We ran r2SCAN on MgRuSi2 in Cmcm and found that its enthalpy of formation is -0.41 eV atom⁻¹. When SrYSn6 in P4/mmm is calculated with r2SCAN, the enthalpy of formation is -0.40 eV atom⁻¹. When monoclinic Sc$_{3}$Mg$_{3}$In$_{2}$ intermetallic in Pm is calculated with r2SCAN, the enthalpy of formation is -0.31 eV atom⁻¹. We ran r2SCAN on rhombohedral Mg$_{2}$Ta$_{2}$Ir$_{3}$ intermetallic in R$\bar{3}$m and found that its enthalpy of formation is -0.56 eV atom⁻¹. When VMoB3 in Cmcm is calculated with r2SCAN, the enthalpy of formation is -0.58 eV atom⁻¹. We ran r²SCAN+U on rhombohedral vanadium tungsten fluoride VWF$_{6}$ in R$\bar{3}$ and found that its enthalpy of formation is -2.83 eV atom⁻¹. We ran r2SCAN on tetragonal Hf$_{2}$TiAg intermetallic in P4/mmm and found that its enthalpy of formation is -0.02 eV atom⁻¹. When monoclinic PtSbAs in P2$_{1}$/c is calculated with r2SCAN, the enthalpy of formation is -0.52 eV atom⁻¹. We ran r2SCAN on SrScF5 in Immm and found that its enthalpy of formation is -4.21 eV atom⁻¹. We ran r²SCAN+rVV10 on Na2AgPmBr6 in R3 and found that its enthalpy of formation is -1.64 eV atom⁻¹. When monoclinic CuAs$_{3}$O$_{8}$ in C2/m is calculated with r2SCAN, the enthalpy of formation is -1.08 eV atom⁻¹. When tetragonal LaSc$_{2}$Ru intermetallic in P4/mmm is calculated with r2SCAN, the enthalpy of formation is -0.34 eV atom⁻¹. We ran r2SCAN on HfPd6Ge in Cmmm and found that its enthalpy of formation is -0.60 eV atom⁻¹. We ran r²SCAN+rVV10 on tetragonal cesium tin bromide Cs$_{3}$SnBr$_{7}$ in P4/mbm and found that its enthalpy of formation is -1.51 eV atom⁻¹. When rhombohedral thallium cerium manganese selenide Tl$_{4}$Ce$_{3}$MnSe$_{8}$ in R$\bar{3}$m is calculated with r²SCAN+rVV10, the enthalpy of formation is -1.33 eV atom⁻¹. We ran r2SCAN on orthorhombic rubidium copper hydride RbCu$_{2}$H$_{3}$ in Cmcm and found that its enthalpy of formation is -0.09 eV atom⁻¹. We ran r2SCAN on monoclinic strontium scandium rhenium oxide Sr$_{2}$ScReO$_{6}$ in P2$_{1}$/c and found that its enthalpy of formation is -2.95 eV atom⁻¹. We ran r2SCAN on orthorhombic BaAg$_{2}$InSn intermetallic in Imm2 and found that its enthalpy of formation is -0.40 eV atom⁻¹. When trigonal LaScZn$_{2}$In$_{2}$ intermetallic in P3m1 is calculated with r2SCAN, the enthalpy of formation is -0.54 eV atom⁻¹. We ran r2SCAN on Mn22SiC6 in Fm-3m and found that its enthalpy of formation is -0.02 eV atom⁻¹. When tetragonal Mn$_{2}$Au intermetallic in I4/mmm is calculated with r2SCAN, the enthalpy of formation is -0.34 eV atom⁻¹. When tetragonal Fe$_{4}$Pt$_{5}$Ag intermetallic in P4/mmm is calculated with r2SCAN, the enthalpy of formation is -0.29 eV atom⁻¹. When monoclinic lithium silver plutonium oxide Li$_{2}$Ag$_{3}$PuO$_{6}$ in C2/m is calculated with r²SCAN+U, the enthalpy of formation is -1.55 eV atom⁻¹. We ran r2SCAN on PbCdF6 in R-3 and found that its enthalpy of formation is -2.24 eV atom⁻¹.